intermetallic Li₂AgPd in Fm3̄m / LDA / average volume per atom: 13 Å³ per atom
Ge₃Sb₄ in I4̄3d / GGA-PBEsol / average volume per atom: 23 Å³ per atom
potassium niobium selenide KNbSe₃ in R3m / MACE-MPA-0+D3(BJ) (machine-learned potential) / average volume per atom: 27 Å³ per atom
LaAsTe₃ in P2₁/m, under uniaxial strain of +1.5% in the [100] direction / MACE-MPA-0 (machine-learned potential) (remark: doubtful: it relaxed to a cell whose proportions differ from the given one's by over 8%) / average volume per atom: 31 Å³ per atom
Zr2S3Te in R-3m / SevenNet-l3i5 (machine-learned potential) (remark: without LO-TO splitting) / highest optical phonon frequency at Γ: 312 cm⁻¹
Ga2SeS in Pmn21, at 2 GPa / HSE06@PBE / calculated direct band gap: 2.604 eV
lithium molybdenum sulfide LiMo₃S₆ in P3̄m1, pressure: 4.5 GPa / GGA-PBE / calculated band gap Eg: 0.0 eV
TaNbC2 in P-6m2, +0.75% biaxial strain in the (0001) plane / PET-MAD-S 1.6 (machine-learned potential) / strain energy: 1.976 meV per atom / mean biaxial stress (tension positive): 3.592 GPa
calcium hafnium tin chloride Ca₂Hf₂SnCl₅ in Immm / PET-OMat-S (machine-learned potential) / enthalpy of formation: -1.5 eV per atom
BiScSe₂Te, freestanding sheet / r²SCAN (remark: doubtful) / IP: 6.5 eV
Pb₂F₃Cl in R3m / GGA-PBEsol / shear modulus (VRH average): 13.91 GPa / Hill Young's modulus EH: 37.69 GPa / single-crystal elastic constant C11: 68.77 GPa / single-crystal elastic constant C12: 34.12 GPa / single-crystal elastic constant C13: 29.83 GPa
SiGe in Imm2, (001) plane strained biaxially by +2% / GFN1-xTB (tight binding) / average volume per atom: 24 Å³ per atom
CuPbPF in P4/mmm / GGA-PBE / enthalpy of formation: -0.6 eV per atom
Ge₄Si₃C in Cm, (001) plane strained biaxially by -3.6% / GFN1-xTB (tight binding) / calculated band gap Eg: 0.0 eV
GaIn₂NAs₂ in P3m1, pressure: 1.5 GPa / GGA-PBE / density of states within about 0.2 eV of the Fermi energy: 0.182 states/eV per atom
intermetallic AuAgCd₂ in Fm3̄m / GGA-PBE (remark: without LO-TO splitting) / highest optical phonon frequency at Γ: 118 cm⁻¹